Mn3Si [Fm-3m], +0.5% biaxial strain in the (001) plane by PBEsol+DMFT -> maximum dynamically screened moment of a d shell in the paramagnetic state 2.222 Bohr magnetons, largest equal-time local magnetic moment of any d shell 2.699 Bohr magnetons
CrAs2 [Pnn2, #34], at 7.5 GPa by PBEsol+DMFT -> maximum dynamically screened moment of a d shell in the paramagnetic state 2.413 Bohr magnetons, largest equal-time local magnetic moment of any d shell 2.834 Bohr magnetons
Tl2PdO2 [Immm, #71] by PBEsol+DMFT -> maximum dynamically screened moment of a d shell in the paramagnetic state 0.025 Bohr magnetons, largest equal-time local magnetic moment of any d shell 0.889 Bohr magnetons
VSn2S6 [R-3] by PBEsol+DMFT -> maximum dynamically screened moment of a d shell in the paramagnetic state 0.572 Bohr magnetons, largest equal-time local magnetic moment of any d shell 1.835 Bohr magnetons, quasiparticle mass enhancement 1.446
VTaS4 [Pnc2, #30] by PBEsol+DMFT -> maximum dynamically screened moment of a d shell in the paramagnetic state 1.265 Bohr magnetons, largest equal-time local magnetic moment of any d shell 2.110 Bohr magnetons, quasiparticle mass enhancement 2.412
Fe2Ni9As [P4/mmm], at 7.5 GPa by PBEsol+DMFT -> maximum dynamically screened moment of a d shell in the paramagnetic state 2.489 Bohr magnetons, largest equal-time local magnetic moment of any d shell 2.721 Bohr magnetons
MnRh2Cd4 [P4/mmm, #123], on the lattice of MnRh2Ga4 by PBEsol+DMFT -> maximum dynamically screened moment of a d shell in the paramagnetic state 3.234 Bohr magnetons, largest equal-time local magnetic moment of any d shell 3.402 Bohr magnetons
Rb2TiF5 [P4/mmm, #123] by PBEsol+DMFT -> maximum dynamically screened moment of a d shell in the paramagnetic state 0.974 Bohr magnetons, largest equal-time local magnetic moment of any d shell 1.218 Bohr magnetons